DFT results

Q: What does r²SCAN+rVV10 give for CsAgHfSe2S (space group Pnma)?
A: The average volume per atom is 26.6 Å^3/atom.

Q: What does r2SCAN give for Sc3CO2 (space group P-3m1)?
A: The density is 4.23 g/cm3, the energy above the convex hull of competing phases is 77 meV atom⁻¹, the atomisation energy per atom is 6.71 eV atom⁻¹ and the Fermi-level density of states is 0.25 per eV per atom.

Task: estimate the r2SCAN result for the (11-20) surface of Re3Pt4 (space group P6_3/m).
Answer: work function 5.35 eV

Q: What does RPBE give for the (001) surface of Cu18Ni4Te15 (space group P4mm) (slab: large) (remark: relaxed again to a volume 8% larger than its try's)?
A: The ΔE_H (RPBE) is 0.29 eV, the ΔE_S (RPBE) is -0.90 eV and the RPBE adsorption energy difference E_ads(H) − E_ads(S) is 1.19 eV.

Task: estimate the r²SCAN+rVV10 result for the neutral Te vacancy in Ca16Si3Sb2Te7 (space group P1) (at the Te-rich extreme).
Answer: formation energy 4.32 eV

Task: estimate the r2SCAN result for GaTiW3Si8N16 (space group P-6m2).
Answer: density 5.37 g/cm3, energy above the convex hull of competing phases 114 meV atom⁻¹, atomisation energy per atom 6.06 eV atom⁻¹ and Fermi-level density of states 0.14 per eV per atom

Q: What does r²SCAN+U give for copper(II) titanate (space group P-1)?
A: The ΔEf is -2.26 eV atom⁻¹.

Task: estimate the r²SCAN+rVV10 result for the (001) surface of K2C2O4 (space group Pbam).
Answer: surface energy 0.47 J/m^2

Task: estimate the r2SCAN result for Ca9Nb2O9 (space group I4/mmm).
Answer: net magnetic moment μ 0.00 μB per atom

Q: What does r2SCAN give for AgZn2AlSe4 (space group I-42m)?
A: The shear modulus is 24 GPa and the E-modulus is 64 GPa.

Task: estimate the r2SCAN result for CaGe2O5 (space group P-1).
Answer: net magnetic moment μ 0.00 μB per atom

Q: What does r2SCAN give for Ti3Au2C2 (space group R-3m)?
A: The density is 9.92 g/cm3, the energy above the convex hull of competing phases is 16 meV atom⁻¹, the atomisation energy per atom is 5.92 eV atom⁻¹ and the Fermi-level density of states is 0.48 per eV per atom.